Calculated properties

Crystal  Space group  System  Theory  Remark  Result
RbAuS2O8  P-1  neutral O vacancy (site 2 of 4), 36-atom cell, from the pure elements  r2SCAN meta-GGA  -  formation energy E_f 1.60 eV
Co2AuCuSn4  P-3m1  (10-10) surface, 10.5 Å film  DFT (PBEsol)  -  theoretical bandgap energy 0.00 eV
TiAuAl  #107  (110)-oriented surface, 8.3 Å film  v2-sregTM  -  D(E) averaged from about 0.2 eV below to about 0.2 eV above E_F 0.906 states/eV per atom
ordered In0.5Ga0.5Se  #25  sheet, 2 layers  rVV10  -  electron affinity 4.84 eV
InGa5AlSb7  #8  neutral gallium vacancy (site 5 of 5), 28-atom cell, from the pure elements  r2SCAN+D4  doubtful  formation energy E_f 2.55 eV
Sc4AgIn2Ga  #166  (10-10)-oriented surface, 7.0 Å film  HSE06 hybrid DFT  -  WF 3.62 eV
CaPdZnGa  R3m  (11-20) surface, 4.3 Å film  r2SCAN meta-GGA  -  WF 3.87 eV
PdAg5Sn2  #156  (11-20)-oriented surface, 7.7 Å film  MVS  -  WF 4.20 eV
Rh2CuAl  #225  -  rev-vdW-DF2  -  D(E) averaged from about 0.2 eV below to about 0.2 eV above E_F 0.994 states/eV per atom; Fermi velocity averaged over the Fermi surface 3.440 10⁵ m/s
Al3PAs2  #186  (10-10)-oriented surface, 10.3 Å film  DFT (PBEsol)  -  γ_surf 0.75 J/m²
ZrNi3Si2  #191  molybdenum incorporated on the zirconium sublattice, 1 in 6  DFT (PBEsol)  -  D(E) averaged from about 0.4 eV below to about 0.4 eV above E_F 0.763 states/eV per atom; total spin moment per cell 0.001 μ_B; largest single-site spin moment (m_max) 0.000 μ_B
Ag5Al3  #8  -  r2SCAN meta-GGA  -  D(E) averaged from about 0.4 eV below to about 0.4 eV above E_F 0.222 states/eV per atom
fluorite PaO2  -  (110)-oriented surface, 9.5 Å film  r2SCAN-L  doubtful: it includes the strain energy of another functional's geometry  γ_surf 1.49 J/m²
Cd3Zn4Se7  #146  neutral zinc vacancy (site 2 of 2), 42-atom cell, from the pure elements  AM05  doubtful: it includes the strain energy of another functional's geometry  formation energy E_f 3.17 eV
Ti3MnPd4  P4/mmm  (110) surface, 8.7 Å film  DFT (PBEsol)  -  WF 4.50 eV
Ga3AlP2Sb2  #5  germanium incorporated on the phosphorus sublattice, 1 in 8  r2SCAN meta-GGA  -  ΔE_sub 1.47 eV
Yb4Os7Ge6  #229  -  DFT (PBEsol)  -  D(E) averaged from about 0.4 eV below to about 0.4 eV above E_F 1.916 states/eV per atom
BaCu2Al3  #63  gold incorporated on the copper sublattice, 1 in 8  DFT (PBEsol)  -  D(E) averaged from about 0.4 eV below to about 0.4 eV above E_F 0.289 states/eV per atom
PbNbF6  #225  tantalum incorporated on the niobium sublattice, 1 in 4  HSE06 hybrid DFT  -  D(E) averaged from about 0.4 eV below to about 0.4 eV above E_F 0.509 states/eV per atom
Pt3AuZn4  #123  (110)-oriented surface, 8.1 Å film  DFT (PBEsol)  -  D(E) averaged from about 0.2 eV below to about 0.2 eV above E_F 0.373 states/eV per atom
B3P2Sb  #156  neutral phosphorus vacancy (site 4 of 4), 48-atom cell, from the pure elements  r2SCAN meta-GGA  doubtful: the cell, or its vacuum, may be too small for this result  formation energy E_f 4.08 eV
SrMg2Cu2Sn2  #166  (10-11)-oriented surface, 11.5 Å film  DFT (PBEsol)  -  WF 4.18 eV
CsYbI3  #62  (100)-oriented surface, 8.6 Å film  DFT-LDA  4f levels left out  electron affinity 2.88 eV
Ba2ThAg2Se5  #12  lanthanum incorporated on the barium sublattice, 1 in 6  HSE06 hybrid DFT  doubtful  total spin moment per cell 0.500 μ_B; largest single-site spin moment (m_max) 0.095 μ_B
TiGaAl  I41/amd  -  DFT-LDA  -  D(E) averaged from about 0.4 eV below to about 0.4 eV above E_F 0.449 states/eV per atom
MoReS3Se  #8  -  r2SCAN+rVV10+SOC  doubtful: the average over energy may be far from the value at the Fermi level itself, and can even change the other way  D(E) averaged from about 0.4 eV below to about 0.4 eV above E_F 0.415 states/eV per atom
Sc4Ir3  R-3m  -  r2SCAN meta-GGA  -  D(E) averaged from about 0.4 eV below to about 0.4 eV above E_F 0.493 states/eV per atom
Ru2CoAl3  #139  iron incorporated on the cobalt sublattice, 12.5% Fe  r2SCAN meta-GGA  doubtful  D(E) averaged from about 0.4 eV below to about 0.4 eV above E_F 0.491 states/eV per atom; spin polarization near E_F -4.03 %; total spin moment per cell 2.799 μ_B; largest single-site spin moment (m_max) 2.933 μ_B
BaZrP2  #166  -  PET-OMAD-S (machine-learned potential)  -  G_VRH 42.17 GPa; E_VRH 106.5 GPa; elastic stiffness coefficient c11 121.0 GPa; elastic stiffness coefficient c12 38.49 GPa; elastic stiffness coefficient c13 54.85 GPa; elastic stiffness coefficient c33 138.2 GPa
double perovskite La2FeCoO6  #148  germanium incorporated on the cobalt sublattice, 1 in 4  r2SCAN+rVV10  -  total spin moment per cell 19 μ_B; largest single-site spin moment (m_max) 3.833 μ_B
Co4CuGa5  #123  (110)-oriented surface, 8.0 Å film  HSE06 hybrid DFT  -  D(E) averaged from about 0.2 eV below to about 0.2 eV above E_F 0.233 states/eV per atom; largest single-site spin moment (m_max) 1.841 μ_B
Mg3Y3Ir2Au  #189  (10-10)-oriented surface, 6.4 Å film  r2SCAN+SOC  -  WF 3.21 eV